Simulation summary

free pair of neutral sulfur and bromine atoms, unrestricted formalism, lowest electronic state obtained; scalar-relativistic LDA (remark: unlike r2SCAN's); net number of unpaired spins (0.5 Å apart): 3